Calculated properties

The reaction Ru(EtCp)* + H2 → RuH* + EtCpH on methylated amorphous SiO2 (a model of SiOCH), with 2.8 Si-CH3 and 1.4 OH per nm², carrying the product of O-H* + Ru(EtCp)2 → O-Ru(EtCp)* + EtCpH (1.45 nm² cell, gas at 10 Pa) was studied in transition-state theory on optB88-vdW//r2SCAN+rVV10 (remark: not checked against measurements; one patch of a glass that a learned potential made; the precursor's own reaction is doubtful; the slab may have a lower form), where its Arrhenius-form activation energy for release of the gaseous product from the surface at 250 °C equals 2.11 eV and its lg(k_des/s⁻¹) for gaseous product desorption, T = 250 °C equals -1.2.